DFT results

With HSE, we obtain for a neutral sulfur-on-selenium antisite defect in Pb4S2SeTe (R-3m) (32-atom supercell) a computed largest spacing between adjacent energy levels near the Fermi level of 0.942 eV and a computed E_gap (HOMO-LUMO) of 0.942 eV.